Calculated properties

rev-vdW-DF2 gives the transition state for diffusion of N into the stepped Ru(10-15) surface (the most weakly bound atom of an adsorbed layer of 4.9 N atoms/nm² (5 per cell), with the others left on the surface, between its most stable site on the surface and that up to 2.15 Å deep) a vertical offset of N above the highest atoms of the clean substrate of -0.68 Å, a distance from the nitrogen atom to its nearest ruthenium neighbor of 1.84 Å, a distance d_N–N to the nearest neighbouring N of the overlayer of 2.92 Å and a net Bader charge of N of -0.91 e.